Computed values

At the r2SCAN meta-GGA level, Bi₂ScV₂Zr in No. 107 (fixed ScZrV₂Sb₂ cell) shows a wavenumber of the lowest-lying optical phonon at the Brillouin zone centre (negative if imaginary) of 78.94 cm⁻¹.
At the N12 level, ordered Ga₀.₅Al₀.₅P in No. 160 (biaxial ε_∥ = +1.5%, (0001) plane) shows a wavenumber of the lowest-lying optical phonon at the Brillouin zone centre (negative if imaginary) of 103.4 cm⁻¹.
At the HSE06 hybrid DFT level, BiBr₆KNa₂ in No. 146 (biaxial ε_∥ = -0.8%, (0001) plane) shows a wavenumber of the lowest-lying optical phonon at the Brillouin zone centre (negative if imaginary) of 42.56 cm⁻¹.
According to MACE-MPA-0 (machine-learned potential), Cr₃MnTa₂ in No. 166 (fixed Ta₂V₃Mn cell) has a wavenumber of the lowest-lying optical phonon at the Brillouin zone centre (negative if imaginary) of 96.15 cm⁻¹.
At the DFT (PBEsol) level, fluorite-type PtSn2 in Fm-3m (+2.4% biaxial strain in the (110) plane, other dimensions held) shows a wavenumber of the lowest-lying optical phonon at the Brillouin zone centre (negative if imaginary) of 108.4 cm⁻¹.
According to Stillinger-Weber (force field), ordered Hg₀.₅Zn₀.₅S₀.₅Se₀.₅ in No. 160 (biaxial ε_∥ = -0.5%, (0001) plane) has a wavenumber of the lowest-lying optical phonon at the Brillouin zone centre (negative if imaginary) of 40.64 cm⁻¹.
At the DFT (PBEsol) level, Ba₂Ge₄Pt₂SbSn in No. 38 shows a wavenumber of the lowest-lying optical phonon at the Brillouin zone centre (negative if imaginary) of 64.13 cm⁻¹.
At the GFN1-xTB (tight binding) level, Ag₂I₄Mg in No. 111 shows a wavenumber of the lowest-lying optical phonon at the Brillouin zone centre (negative if imaginary) of 38.49 cm⁻¹.
According to HSE06 hybrid DFT, CdCu₂S₂SiTe₂ in No. 5 (uniaxially strained by -2% along [001]) has a wavenumber of the lowest-lying optical phonon at the Brillouin zone centre (negative if imaginary) of 52.69 cm⁻¹.
According to MACE-MPA-0+D3(BJ) (machine-learned potential), In₂O₈SnTe in No. 65 (external pressure of 4 GPa) has a wavenumber of the lowest-lying optical phonon at the Brillouin zone centre (negative if imaginary) of 53.04 cm⁻¹.
According to DFT (PBEsol), ordered Ba₀.₂₅Sr₀.₇₅HgIn in No. 6 has a wavenumber of the lowest-lying optical phonon at the Brillouin zone centre (negative if imaginary) of 38.67 cm⁻¹.
At the PET-OMat-S (machine-learned potential) level, ZrIrCuZn in I-4m2 shows a wavenumber of the lowest-lying optical phonon at the Brillouin zone centre (negative if imaginary) of 122.3 cm⁻¹.
At the r2SCAN meta-GGA level, SrGaTlS4 in P4/nbm shows a wavenumber of the lowest-lying optical phonon at the Brillouin zone centre (negative if imaginary) of 41.11 cm⁻¹, a mean high-frequency relative permittivity of 5.798, a direction-averaged n(0) of 2.408 and a refractive index difference n_e − n_o of 0.414.
At the MACE-MPA-0 (machine-learned potential) level, Al₆YZr₂ in No. 191 shows a wavenumber of the lowest-lying optical phonon at the Brillouin zone centre (negative if imaginary) of 116.7 cm⁻¹.
According to PET-OMat-S (machine-learned potential), Nb₂PdSi₂ in No. 71 has a wavenumber of the lowest-lying optical phonon at the Brillouin zone centre (negative if imaginary) of 101.8 cm⁻¹.
At the DFT (PBEsol) level, Zr4InB2S in P-6m2 shows a wavenumber of the lowest-lying optical phonon at the Brillouin zone centre (negative if imaginary) of 72.48 cm⁻¹, a phonon contribution to the basal-plane electrical resistivity at 300 K of 32.85 μΩ-cm, a phonon-limited resistivity along the c axis at 300 K of 325.2 μΩ-cm, an electron-phonon coupling constant λ of 0.728 and an electron mean free path (EMFP) at 300 K of 4.110 nm.
According to PET-OMat-S (machine-learned potential), S₂Se₂TiZn₂ in No. 42 has a wavenumber of the lowest-lying optical phonon at the Brillouin zone centre (negative if imaginary) of 62.08 cm⁻¹.
At the r2SCAN+rVV10 level, 2H graphite (C) (shear strain of +2.4% between the [112̄0] and [0001] directions) shows a wavenumber of the lowest-lying optical phonon at the Brillouin zone centre (negative if imaginary) of 47.07 cm⁻¹.
At the r2SCAN meta-GGA level, ordered In₀.₁₂₅Ga₀.₈₇₅Sb in No. 160 shows a wavenumber of the lowest-lying optical phonon at the Brillouin zone centre (negative if imaginary) of 23.41 cm⁻¹, a lattice thermal conductivity (κ_xx + κ_yy + κ_zz)/3 at 300 K of 17.03 W/(m K), a lattice thermal conductivity perpendicular to the c axis at 300 K of 19.18 W/(m K), a lattice thermal conductivity in the c direction at 300 K of 12.73 W/(m K) and a direction-averaged lattice contribution to the thermal conductivity at 300 K with every element isotopically pure of 17.31 W/(m K). When In0.125Ga0.875Sb (alloy, F-43m) is measured, the thermal conductivity is 0.08 W/(cm K) (polycrystal, 300 K).
According to r2SCAN+D3(BJ), S₂Sb₂Se in No. 166 has a wavenumber of the lowest-lying optical phonon at the Brillouin zone centre (negative if imaginary) of 54.10 cm⁻¹.
At the HSE06 hybrid DFT level, Fe7Pd in Im-3m shows a wavenumber of the lowest-lying optical phonon at the Brillouin zone centre (negative if imaginary) of 46.37 cm⁻¹.
According to r2SCAN meta-GGA, ilmenite-type MnNiO₃ (biaxial ε_∥ = -2%, (0001) plane) has a wavenumber of the lowest-lying optical phonon at the Brillouin zone centre (negative if imaginary) of 200.6 cm⁻¹.
At the DFT (PBEsol) level, BaGa₂Rh₃ in No. 191 shows a wavenumber of the lowest-lying optical phonon at the Brillouin zone centre (negative if imaginary) of 45.35 cm⁻¹, a phonon contribution to the basal-plane electrical resistivity at 300 K of 34.05 μΩ-cm, a phonon-limited resistivity along the c axis at 300 K of 6.085 μΩ-cm, an electron-phonon coupling constant λ of 0.384 and an electron mean free path (EMFP) at 300 K of 9.861 nm.
According to r2SCAN meta-GGA, CuScO2 in Pna21 (on the lattice of CuGaO2) has a wavenumber of the lowest-lying optical phonon at the Brillouin zone centre (negative if imaginary) of 46.36 cm⁻¹.